Simulation summary

1. one Ir atom on unsupported 1H-MoS2 monolayer with three S columns removed around a single ring: r²SCAN+rVV10 (remark: not checked against measurements; may not be converged; leaving the opening costs more) barrier to pass through the sheet from where it lands 0.52 eV, barrier to pass through the sheet from its deepest site 0.58 eV